r²SCAN gives Nb4Os2B3 (Pmma) an E_form of -0.53 eV atom⁻¹.